DFT-r2SCAN run on tetragonal CoP2O4 (space group P42/mbc) finished: theoretical E_CBM − E_VBM over the mesh k-points only (may exceed the true Eg, taken as 0 if below 0.1 eV) = 1.26 eV
DFT-r2SCAN run on PbFeCr4O8 (space group I-4m2) finished: theoretical E_CBM − E_VBM over the mesh k-points only (may exceed the true Eg, taken as 0 if below 0.1 eV) = 0.00 eV